Calculated properties

With HSE06 + one-dimensional multiphonon theory, we obtain for Pt(i) in 4H-SiC (P63mc) (net spin 1 μB at charge +1 and 0 μB at charge 0) (remark: other routes probably dominate; such values missed their lab check badly, and real capture can be far faster) a σ_n (direct multiphonon, 300 K, q = +1) of 5.6e-21 cm², a σ_n (direct multiphonon, 150 K, q = +1) of 8.5e-22 cm², a σ_n (direct multiphonon, 450 K, q = +1) of 3.4e-20 cm², a direct multiphonon rate coefficient for electron capture at T = 300 K into the defect with initial charge q = +1 of 1.1e-13 cm³/s and an activation energy of the electron capture cross-section near 300 K, charge state +1 of 0.10 eV.

With HISS + one-dimensional multiphonon theory with HSE06 coupling, we obtain for Mn(Ga) in wurtzite GaN (P63mc) (net spin 2 μB at charge +2 and 3 μB at charge +1) (remark: such values missed their lab check badly, and real capture can be far faster) a hole-capture cross section of the +1 charge state at 300 K, direct multiphonon process of 6.8e-17 cm².

With HSE06 + one-dimensional multiphonon theory, we obtain for Mg(i) in c-Si (net spin 0 μB at charge +2 and 1 μB at charge +1) (remark: depends on the cell's size; from an extrapolated curve; other routes probably dominate; such values missed their lab check badly, and real capture can be far faster) a σ_n (direct multiphonon, 300 K, q = +2) of 5.2e-22 cm², a σ_n (direct multiphonon, 150 K, q = +2) of 2.3e-22 cm², a σ_n (direct multiphonon, 450 K, q = +2) of 1.3e-21 cm², a direct multiphonon rate coefficient for electron capture at T = 300 K into the defect with initial charge q = +2 of 1.1e-14 cm³/s and an activation energy of the electron capture cross-section near 300 K, charge state +2 of 0.05 eV.

Calculations on Re(Hf) in monoclinic HfO2 (net spin 2 μB at charge +1 and 3 μB at charge 0) with DD-r²SCAN + one-dimensional multiphonon theory with HSE06 coupling (remark: a lower electronic state was found; the host also self-traps holes; from an extrapolated curve; depends on where the coupling is taken; such values missed their lab check badly, and real capture can be far faster) yield a hole-capture cross section of the 0 charge state at 300 K, direct multiphonon process of 3.7e-23 cm².

Calculations on C(N) in beta-Si3N4 (on the N site with 3 Si neighbours at a mean 1.73 Å, net spin 0 μB at charge +1 and 1 μB at charge 0) with HSE06 + one-dimensional multiphonon theory (remark: one vibration describes it poorly; other routes probably dominate; depends on where the coupling is taken; such values missed their lab check badly, and real capture can be far faster) yield a σ_n (direct multiphonon, 300 K, q = +1) of 2.8e-15 cm², a σ_n (direct multiphonon, 150 K, q = +1) of 4.6e-15 cm², a σ_n (direct multiphonon, 450 K, q = +1) of 2.6e-15 cm², a direct multiphonon rate coefficient for electron capture at T = 300 K into the defect with initial charge q = +1 of 3.8e-08 cm³/s and an activation energy of the electron capture cross-section near 300 K, charge state +1 of -0.01 eV.

With HISS + one-dimensional multiphonon theory with HSE06 coupling, we obtain for Bi(Si) in α-quartz SiO2 (P3221) (net spin 0 μB at charge +1 and 1 μB at charge 0) (remark: such values missed their lab check badly, and real capture can be far faster) a hole-capture cross section of the 0 charge state at 300 K, direct multiphonon process of 3.3e-18 cm².

With HSE06 + one-dimensional multiphonon theory, we obtain for Al on Zn's site next to a vacancy of O in InGaZnO4 (P2/m) (with its cations ordered, on the O site with 2 Ga + 2 Zn neighbours at a mean 2.03 Å, net spin 1 μB at charge +2 and 0 μB at charge +1, in a metastable form at charge +2) (remark: one charge is never the lowest (negative U); the pair isn't bound at some charges; depends on where the coupling is taken; such values missed their lab check badly, and real capture can be far faster) a hole-capture cross section of the +1 charge state at 300 K, direct multiphonon process of 1.3e-18 cm², a hole-capture cross section of the +1 charge state at 150 K, direct multiphonon process of 1.1e-19 cm², a hole-capture cross section of the +1 charge state at 450 K, direct multiphonon process of 3.7e-18 cm², a hole capture coefficient C_p at 300 K by direct multiphonon capture, initial charge state +1 of 1e-11 cm³/s and an activation energy of the hole capture cross section near 300 K for charge state +1 of 0.08 eV.